compound	symmetry	case	theory	density of states within about 0.2 eV of the Fermi level [states/eV per atom]
BaSr$_{2}$Ca$_{3}$	No. 123	-	r2SCAN+SOC	1.449
(11$\bar{2}$0) Ti$_{4}$Ru surface	No. 166	film thickness 8.8 Å	DFT-r2SCAN	1.163